Formula  Method  Remark  E$_{ads}$ at the step foot (vs. free atom, negative = bound) [eV]
single Ru adatom at a close-packed step on vicinal Cu(100)  RPBE  the same calculation in r2SCAN+rVV10 missed its lab check on metal adatoms; the adatom is metastable, as it's lower once it enters or rearranges the surface  -3.675